r2SCAN shifted to the HSE06 gap gives Cs3GaO3 (C2/m) a n<sub>∞</sub> of 1.80, an optical dielectric constant of 3.25, a RI at 589 nm of 1.84, a long-wavelength Δn of 0.043, a birefringence at a wavelength of 589 nm of 0.048 and an Abbe coefficient of 31.

r2SCAN predicts that CrSi4P4 (P1) has a calculated band gap of 0.00 eV.

r2SCAN gives Sc<sub>3</sub>MnNi<sub>2</sub> (P4/mmm, #123) a d<sub>NN</sub>(Sc–Ni) of 2.73 Å and a d<sub>NN</sub>(Sc–Mn) of 2.93 Å.

r2SCAN gives Ba<sub>2</sub>Al<sub>2</sub>Ge<sub>2</sub>P (C2/m, #12) a CIE L* of 67, an a* value of 1, a yellowness (b*) of -4 and a C* (CIELAB color) of 4.

r2SCAN gives SrCaPtAg (F-43m, #216) a bare intraband plasma frequency ħω_p of 5.04 eV, a lowest plasmon energy of 9.80 eV, a −ε′/ε″ (633 nm) of 0.44, a solar absorptance of an opaque sample of 43 %, a fraction of daylight transmitted by a 10-nm-thick film of 37 % and an average interband ε₂ between 800 and 2500 nm of 9.5.

r2SCAN+rVV10 gives KHIF (Cm, #8) an energy above the convex hull of 11 meV atom⁻¹, a cohesive energy (E<sub>coh</sub>) of 3.08 eV/atom, a volumetric mass density of 3.25 g/cc and a ΔE<sub>f</sub> with SOC of -1.677 eV/atom.

r2SCAN gives Zr<sub>2</sub>AlGe<sub>3</sub> (Amm2, #38) a shear modulus μ of 82.7 GPa, an E-modulus of 200 GPa, a ν of 0.21, a volumetric mass density of 6.52 g/cc, an incompressibility K of 114 GPa and a universal elastic anisotropy index of 0.34.

HSE06 gives Co<sub>2</sub>NbSe<sub>3</sub> (P2<sub>1</sub>/m, #11) a calculated band gap of 0.16 eV.

r2SCAN predicts that KAgCO<sub>3</sub> (Ibca, #73) has a hole effective mass along [010] of 2.7 m_0, an effective hole mass along the crystallographic c axis of 7.2 m_0 and a m<sub>h</sub>* (∥ a) of 8.6 m_0.

r2SCAN predicts that TiVPt<sub>6</sub> (P4/mmm, #123) has a logarithmic volume derivative of the magnetic moment of 0.82 and an incompressibility K of 253 GPa.

r2SCAN predicts that La<sub>2</sub>Pt<sub>2</sub>Ag<sub>3</sub> (C2/m, #12) has a shear modulus μ of 25.4 GPa, an E-modulus of 69.8 GPa, a ν of 0.37, a volumetric mass density of 10.6 g/cc, an incompressibility K of 91.0 GPa and a universal elastic anisotropy index of 0.93.

r2SCAN predicts that Zr<sub>3</sub>AuP (Cmcm, #63) has an enthalpy of formation of -0.90 eV/atom.

r2SCAN gives Mg<sub>4</sub>AuZn<sub>3</sub> (R-3m, #166) an abs. cross section per particle volume (small sphere in water, 400–700 nm) of 8.8 μm²/μm³ and an abs. cross section per particle volume (small sphere in water, 700–1350 nm) of 1.2 μm²/μm³.

r2SCAN gives Pd<sub>2</sub>ZnIn<sub>2</sub> (Immm, #71) an elastic tensor component C<sub>44</sub> of 30.7 GPa, an elastic tensor component C<sub>55</sub> of 24.7 GPa and an elastic tensor component C<sub>66</sub> of 47.8 GPa.

r2SCAN+rVV10 gives Ce<sub>2</sub>Sb (I4/mmm, #139) a Re ε<sub>r</sub> at 633 nm wavelength of 2.9 and an imaginary dielectric function ε<sub>2</sub>(633 nm) of 13.

r2SCAN gives Y<sub>4</sub>Ge<sub>2</sub>N (I4/mmm, #139) a Drude plasma energy ħΩ_p of 2.52 eV, a v<sub>F</sub>,rms of 2.80 ×10⁵ m/s, a product of electrical resistivity ρ and carrier mean free path λ of 24.0 ×10⁻¹⁶ Ω m², a lowest plasma frequency ω<sub>p</sub> of 2.41 eV, an ω<sub>p</sub>,max of 2.57 eV and a product of bulk resistivity and mean free path (ρ<sub>0λ</sub>) along the optimal axis of 23.4 ×10⁻¹⁶ Ω m².